Calculated properties

a bilayer of α-In2Se3-type Al2Te3 (fourfold side down) on α-In2Se3-type Al2Te3 (fourfold side up) in AcBbA CbBaC stacking, sites lettered from the bottom, anions in capitals by LDA (remark: not checked against measurements) => valence band maximum relative to the vacuum above -5.691 eV, conduction band minimum relative to the vacuum above -5.027 eV
PtSSe (S-Pt-Se from the bottom) on ZrS2 bilayer in AbC AbC stacking, site letters run upward, cations lowercase and anions uppercase, layers constrained to equal in-plane lattice constants by optB86b-vdW (remark: not checked against measurements) => valence band maximum relative to the vacuum above -5.494 eV, conduction band minimum relative to the vacuum above -4.875 eV